Computed values

We ran LDA+U on La3CdO4 in R-3m (on the lattice of Cm3CdO4) and found that its density of states within about 0.4 eV of the Fermi level is 0.328 states/eV per atom.